compound; system; method; remark; core-level In 3d5/2 binding energy (from the vacuum level of the adsorbate-free surface, calibrated to one measured line) [eV]
InP(110) (clean surface); "surface In atom (bonded to 3 P, and to O of the adsorbate; 0.5 Å below the adsorbate-free surface's top heavy atom) beside intact adsorbed H2O2, surface concentration Γ = 0.68 nm⁻²"; HSE06 ΔSCF on r²SCAN+rVV10 geometries; "its lab check passed, but had no case like this; its calibration, in a metal, may not carry over; at best metastable, as a reacted form is lower"; 449.34